DFT results

With DFT (PBEsol), we obtain for F at the Σ9 (114)[1-10] symmetric tilt grain boundary in fcc Ir (one solute atom per 1.25 nm²) (remark: the same calculation in r2SCAN missed its lab check) a segregation energy from a substitutional site in bulk Ir (negative if bound) (most stable site) of -1.57 eV.